PBEsol ΔSCF on r2SCAN+rVV10 geometries run on (101) face of alpha-cristobalite SiO₂ carrying 4.9 hydroxyls per square nanometre as single silanols, O atom (in C9H17HfN2O3; bonded to C and O) of the adsorbed product of the step O-Hf(C5H5)(NMe2)2* + O3 → O-Hf(NMe2)2(C5H5O3)* (earlier: HfCp(NMe2)3 binds at O-H and loses NMe2 as HNMe2), at a coverage of 0.61/nm² (remark: not checked against measurements; the product may have lower forms; less sure, as electrons probably drifted into a level that the hole pulls down) finished: O 1s binding energy shift relative to O bonded to O in gas-phase O₃ = -2.85 eV
scalar-relativistic r2SCAN run on an isolated pair of neutral Te and Ir atoms, lowest electronic state found, classical scattering by the repulsive part of the potential, by centre-of-mass energy (remark: not checked against measurements) finished: transport cross-section σtr at E = 100 eV = 5.67 Å², transport cross-section σtr at E = 300 eV = 3.78 Å², transport cross-section σtr at E = 1000 eV = 2.19 Å², transport cross-section σtr at E = 3000 eV = 1.23 Å²
ωB97M-V//ωB97X-D3(BJ) run on the gas-phase dissociative ionization e⁻ + BCl2(NMe3) → BCl2 + NMe3⁺ + 2 e⁻ (remark: not checked against measurements) finished: thermochemical onset at 0 K = 9.15 eV
HSE06-D3(BJ)//r2SCAN+rVV10 run on a-Si₃N₄ with 4.3 NH₂/nm² and 4.3 NH/nm², reaction N-H* + Hf(NMe2)4 → N-Hf(NMe2)3* + HNMe2 (Hf(NMe2)4 = tetrakis(dimethylamido)hafnium) at a full inhibitor layer of butylamine (bound by BuNH2 → C4H11N*; 1.7 per nm²), 1.16 nm² of surface per supercell (remark: not checked against measurements; its edge-sharing tetrahedra may be unusually reactive; one patch of a glass that a learned potential made; the reference layer relaxed to a lower form; the slab has a lower form) finished: TS energy relative to separated reactants = -0.78 eV, energy barrier with respect to the adsorbed state = 0.43 eV, ETS(inhibited) − ETS(uninhibited), each at its best site = 0.15 eV, energy change of reaction from isolated reactants to adsorbed products = -1.48 eV, net reaction energy with reactants and products at infinite separation = -1.18 eV
r2SCAN on HSE06 geometries run on HfO₄Si (No. 141), H-vacancy pair (Hᵢ–V_Hf), charge 0, spin 1/2, about C1 symmetry, nucleus: Hf with 8 O at 1.99 to 2.40 Å, 2.4 Å from the atom with the most spin (remark: this charge is never the stable one; the isotropic part lacks core polarization) finished: ¹⁷⁷Hf Fermi contact hyperfine interaction = -10.4 MHz, ¹⁷⁷Hf anisotropic hyperfine parameter b (A∥ = a + 2b) = -0.49 MHz
r2SCAN-D4//ωB97X-D3(BJ) run on polar dissociation of an isolated SiCl(OH) molecule to SiCl⁺ and OH⁻ by electron impact (remark: not checked against measurements) finished: thermochemical onset at 0 K = 11.02 eV
PBEsol (partly with r2SCAN force constants) + T-matrix and Boltzmann transport run on zinc-blende GaAs (F-43m), O on As's site, charge +1, no free-carrier scattering, 1e20 defects/cm³ (remark: the same calculation in r2SCAN missed its lab check on dopants that give free carriers; the defect's scattering is probably a little low) finished: reduction in lattice thermal conductivity at 300 K = 52 %, extra thermal resistivity at T = 300 K = 30 m K/kW
ωB97X-D3(BJ) run on transition state for the gas-phase addition reaction MoO₂F₂ + H₂O → MoO(OH)₂F₂, singlet-state reaction finished: breaking H–O bond length = 1.26 angstrom, Mayer bond order of the breaking H–O bond = 0.39, interatomic distance R(Mo-O) of the incipient bond = 2.09 angstrom, Mayer bond order of the forming Mo-O bond = 0.66, interatomic distance R(H-O) of the incipient bond = 1.18 angstrom, Mayer bond order of the forming H-O bond = 0.50
r2SCAN+rVV10 run on adsorbate-free W(110), C atom (bonded to 2 H and C, and to 3 W of the surface) of intact adsorbed (2,4-dimethylpentadienyl)(ethylcyclopentadienyl)ruthenium, at a coverage of 0.88/nm² (remark: partly dissociated, with a bond stretched by over 18%) finished: smallest bonded C–H distance = 1.13 angstrom, d_max(C–H) = 1.16 angstrom, bonded C–C distance = 1.49 angstrom, shortest C–W_surf bond distance = 2.30 angstrom, longest adsorbate–surface C–W bond = 2.51 angstrom, perpendicular height above the outermost heavy atom of the adsorbate-free substrate = 1.8 angstrom
B2GP-PLYP-D3(BJ)//ωB97X-D3(BJ) run on gaseous Zn(vinyl)2, name: divinylzinc (remark: not checked against measurements) finished: vertical ionisation energy (VIE) = 9.50 eV, adiabatic ionization potential = 8.99 eV
ωB97M-V without VV10//ωB97X-D3(BJ) run on gaseous WO(OMe), name: methoxooxotungsten finished: μ = 3.75 D
a collision-limit estimate on CCSD(T)//PBE0-D3(BJ) with Lindemann falloff run on gas-phase reaction TaBr4 → TaBr3 + Br (remark: not checked against measurements; a ground state's spin is unsure) finished: log10(k_max / s⁻¹) at 300 °C in 100 Pa N₂, with k_max an upper bound on the rate constant = -16.8
LAK on r2SCAN geometries run on amorphous oxide with a metal composition of In:Ga:Zn = 2:1:3, In atom (bonded to 5 O; 3.07 Å from the defect) at interstitial H (charge -1; as a hydroxyl; nearest metals In at 2.5 Å, Zn at 2.7 Å, In at 2.8 Å, In at 2.8 Å and In at 3.1 Å) (remark: such values missed their lab check, which had only other elements; a learned potential made the glass; it may ionize in a larger cell; metals trap two of the electrons, and in HSE06 such forms are almost never as stable as charge +1; includes a lasting rearrangement of the glass; the sign means little, as η is near 1) finished: quadrupole coupling constant C_Q of ¹¹⁵In = -272 MHz
r2SCAN+rVV10 run on Y-substituted wurtzite Al₀.₆₇Sc₀.₃₃N (8.33% cation-site substitution), (0001)-oriented film at +1% biaxial strain, single Al₂₈Sc₁₆Y₄N₄₈ special quasirandom structure (remark: not checked against measurements) finished: ε11^S (static, ⊥ c) = 10.20, ε∥(0) for E ∥ c at fixed strain = 14.85
rev-vdW-DF2 run on reaction of Ru(CO)₅ gas with 5 O₃ gas to form solid ruthenium, 5 CO₂(g) and 5 O₂(g) (remark: this method missed its lab check, putting depositions too far uphill) finished: reaction energy from total electronic energies = -19.11 eV, reaction free energy ΔG(T = 200 °C, pi = 1 bar for each gas) = -21.23 eV, reaction free energy ΔG(T = 300 °C, pi = 1 bar for each gas) = -21.70 eV, reaction free energy ΔG(T = 400 °C, pi = 1 bar for each gas) = -22.15 eV
r2SCAN+rVV10 run on SiHCl₃/fluorinated w-ZnO(101̄0) (11.9 F nm⁻²), molecular adsorption, coverage 0.75 nm⁻² (remark: the surface is metastable, as it has a lower form; at best metastable, as a reacted form is lower in r2SCAN+rVV10) finished: net atoms-in-molecules (Bader) charge on the adsorbate = 0.05 e, adsorbate-induced shift of the vacuum level = -0.32 eV
rev-vdW-DF2//r2SCAN+rVV10 run on acetic acid adsorbed on hydroxylated monoclinic HfO2(-111), with 2.3 terminal OH, 2.3 bridging OH and 2.3 H2O per nm², molecular adsorption, coverage 0.76 nm⁻² (remark: not checked against measurements; at best metastable, as a reacted form is lower in r2SCAN+rVV10) finished: Ead (negative values indicate attraction to the surface) = -1.29 eV
r2SCAN run on interstitial hydrogen in low-density amorphous InGaZnO₄ (4.75 g/cm³), -1 charge state, Zn–OH–In hydroxyl, d(Zn–O) = 1.96 Å, d(In–O) = 2.22 Å, d(H···O) = 2.87 Å to the next O (remark: a learned potential made the glass; this method's wavenumbers just missed their lab check) finished: O-H stretching frequency in the harmonic approximation = 3798 cm^-1, d(O–H) = 0.963 angstrom, Bader net charge on hydrogen = 0.56 e
HSE06 band edges on the r2SCAN+rVV10 line-up run on a shorted capacitor of polar (Pca21) Hf0.5Zr0.5O2 (001) between W(110) electrodes, 8 cation planes thick, ordered alloy, bcc W strained to fit the film, abrupt single-domain model, polarization counted from cubic fluorite, with Ta in place of all the outermost cations and 1/2 O added for each outermost cation at its top interface, polarized toward the top interface (remark: this method missed its lab check) finished: Schottky barrier for electrons ΦBn (P away from the contact) = 1.97 eV, electron barrier height for polarization directed toward the interface = 1.63 eV, hole barrier Φh at the interface with negative bound polarization charge = 3.80 eV, Schottky barrier for holes ΦBp (P toward the contact) = 4.14 eV
HSE06 (relaxed in HSE06) run on V_O in a-Ga-Zn-O (Ga:Zn = 1:2), Δμ = 0 relative to ½O₂, EF = CBM, sample 2 with 156 atoms (remark: a learned potential made the glass; not checked against measurements; corrected for the glass's own relaxation) finished: site-minimum formation energy, charge 0 = 2.98 eV
BEEF-vdW + harmonic transition-state theory on rescaled rev-vdW-DF2 geometries and vibrations run on outward diffusion of H at the Si-terminated MnP-type RhSi(011) surface, axes b < a < c, 1.3 H atoms/nm², from its most stable site up to 2.15 Å deep to that on the surface, no tunneling (remark: not checked against measurements) finished: decadic logarithm of the 200 °C rate coefficient in s⁻¹ = 10.7, decadic logarithm of the 300 °C rate coefficient in s⁻¹ = 11.1, decadic logarithm of the 400 °C rate coefficient in s⁻¹ = 11.4
r2SCAN+rVV10//rev-vdW-DF2 run on CH₃N(C)CH₂C(ads) → CH₃NC(ads) + CH₂C(ads) on mixed-terminated (Al/Co) CoAl(110) (remark: not checked against measurements; the energy of spin polarization is rev-vdW-DF2's; the slab's lower magnetic state isn't used) finished: energy change of the surface reaction, each species adsorbed on its own = -0.31 eV
scalar-relativistic r2SCAN run on an isolated pair of neutral Ca and W atoms, lowest electronic state found, relative to the separate atoms (remark: not checked against measurements) finished: two-body interaction energy at 0.7 Å separation = 621.5 eV, two-body interaction energy at 0.8 Å separation = 369.7 eV, two-body interaction energy at 0.9 Å separation = 225.1 eV
LAK on r2SCAN geometries run on amorphous InZnO_x (In/Zn = 5/1), In atom (bonded to 5 O; to 6 O without the defect; 2.80 Å from the defect) at an O vacancy (charge +2; the missing O was bonded to 4 In and 1 Zn; nearest metals Zn at 2.2 Å, In at 2.5 Å, In at 2.6 Å, In at 2.7 Å and In at 2.8 Å) (remark: such values missed their lab check, which had only other elements; a learned potential made the glass; the sign means little, as η is near 1) finished: quadrupole coupling constant C_Q of ¹¹⁵In = 200 MHz